DFT (PBE) predicts that the (001) facet of monoclinic TiMgO$_3$ (space group C2/m) (film thickness 6.4 Å) has a theoretical electronic band gap of 3.07 eV. Measurements on bulk TiMgO3 (geikielite, R-3) find a band gap of 3.7 eV.